{"compound": "Sr2WO5", "space_group": "Pnma", "method": "an estimate of the branch point (r2SCAN+rVV10)", "remark": "by a rule for s and p bands", "branch-point energy EBP above the valence-band edge [eV]": 1.99}
{"compound": "Ca2BeN2", "space_group": "I4/mmm", "method": "an estimate of the branch point (r2SCAN)", "branch-point energy EBP above the valence-band edge [eV]": 0.85}
{"compound": "Sc6IrO12", "space_group": "R-3", "method": "an estimate of the branch point (r2SCAN+rVV10)", "remark": "by a rule for s and p bands", "branch-point energy EBP above the valence-band edge [eV]": 1.34}